BiGaO3 (R3c, rhombohedral) | r2SCAN+U | bulk modulus: 116 GPa
Ca3IrN3 (Cmcm, orthorhombic) | DFT (r2SCAN) | bulk modulus: 98 GPa
MgNb6O16 (Cm, monoclinic) | DFT (r2SCAN) | bulk modulus: 174 GPa
LiVO2 (C2/m, monoclinic) | r2SCAN+U | bulk modulus: 130 GPa
CoSbTe (Pmn2_1, orthorhombic) | DFT (r2SCAN) | bulk modulus: 100 GPa
Al3Si10P3 (Pmm2, orthorhombic) | r2SCAN+rVV10 | bulk modulus: 95 GPa
TaW3N (P4/nmm) | DFT (r2SCAN) | bulk modulus: 330 GPa
CoRuB2 (Cmcm, orthorhombic) | DFT (r2SCAN) | bulk modulus: 319 GPa
Bi4Sn3Te4 (R-3m, rhombohedral) | r2SCAN+rVV10 | bulk modulus: 37 GPa
Cs5SnP3 (P2_1/c, monoclinic) | r2SCAN+rVV10 | bulk modulus: 19 GPa
Zr6Al3BC7 (R3m) | DFT (r2SCAN) | bulk modulus: 205 GPa
CaMn3O4 (Pm-3m, cubic) | r2SCAN+U | bulk modulus: 147 GPa
TlNbSe3 (P2_12_12_1, orthorhombic) | r2SCAN+rVV10 | bulk modulus: 35 GPa
HgBe5I12 (I222, orthorhombic) | DFT (r2SCAN) | bulk modulus: 5 GPa
PdTa2O6 (Immm, orthorhombic) | r2SCAN+rVV10 | bulk modulus: 217 GPa
NaGeTe2 (P2/m) | DFT (r2SCAN) | bulk modulus: 15 GPa